Simulation summary

Task: estimate the PET-OMat-S (machine-learned potential) result for a neutral Nb vacancy defect in TaNbAl2 (#123) (32-site supercell, all Δμ = 0 relative to the elemental phases).
Answer: formation energy 1.65 eV

Task: estimate the PET-OMat-S (machine-learned potential) result for a neutral Cu vacancy defect (4-fold site) in CaCuO2 (#65) (32-site supercell, all Δμ = 0 relative to the elemental phases).
Answer: formation energy -0.16 eV

Task: estimate the HSE06 hybrid DFT result for CuPS(010) surface (#62) (5.3 Å slab) (remark: doubtful: it includes the strain energy of another functional's geometry).
Answer: surface energy 0.37 J/m²

Q: What does r2SCAN meta-GGA give for potassium lanthanum sulfide(11-20) surface (#166) (8.5 Å slab)?
A: The electron affinity is 1.68 eV.

Q: What does DFT (PBEsol) give for K2CuCoH6(11-20) surface (#164) (5.6 Å slab)?
A: The ionization potential is 2.77 eV.

Task: estimate the r2SCAN meta-GGA result for a Ti substitutional on In (next to 3 As and 1 Sb) in In8As7Sb (#115) (1 in every 16 substituted).
Answer: net spin moment of the cell 0.926 μB and largest spin moment on one atom 0.813 μB

Task: estimate the r2SCAN+SOC result for BaTlSb(11-20) surface (#186) (9.7 Å slab).
Answer: calculated smallest direct gap 0.871 eV

Task: estimate the r2SCAN meta-GGA result for LaRuIn4 (#51).
Answer: formation energy -0.46 eV per atom